DFT results

Sr3Rh2Cu (R-3c)
functional: vdW-DF-cx
density of states within about 0.4 eV of the Fermi level: 0.635 states/eV per atom

BaSrMgAs2 (Cmc21)
functional: N12-SX
calculated band gap: 1.54 eV

TiSn4Se10 (C2/m), two-dimensional (2D) nanosheet, 2-layer-thick film
functional: HSE06+D3
mean distance to the nearest neighbour: 2.650 Å
height between the outermost atoms: 9.550 Å
mean spacing of the layers: 6.340 Å

TiPd8 (I4/mmm), (001) surface, 5.8 Å film
functional: BLYP
work function: 4.44 eV

LiAgGa2S4 (I-42m), Sn substituting for Ga, 1 in 8
functional: LDA
calculated widest gap near the Fermi level: 0.697 eV
calculated gap between filled and empty levels: 0.000 eV

MnCo3Al4 (110) (P4/mmm), film 10.0 angstroms in thickness
functional: r²SCAN
remark: doubtful: it includes the strain energy of another functional's geometry
surface energy: 2.25 J/m²

Fe3In (0001) (P63/mmc), film 8.4 angstroms in thickness
functional: GGA-PBEsol
surface energy: 1.90 J/m²

Hf5Mn4Ga (110) (P4/mmm), film 6.7 angstroms in thickness
functional: r²SCAN
work function: 4.34 eV

Al3PSb2 (P3m1), neutral V_Sb defect (site 2 of 4), 36-atom simulation cell, with respect to the elemental phases
functional: r²SCAN
formation energy: 3.67 eV

FeCoNi3 (001) (Cmcm), film 13.9 angstroms in thickness
functional: r²SCAN
surface energy: 2.56 J/m²

ZrNbNiP (010) (P21/m), film 8.9 angstroms in thickness
functional: HISS
remark: doubtful: it includes the strain energy of another functional's geometry
surface energy: 2.58 J/m²

BeNaAgSiSe4 (I-4)
functional: PET-OMat-S (machine-learned potential)
bulk modulus: 44 GPa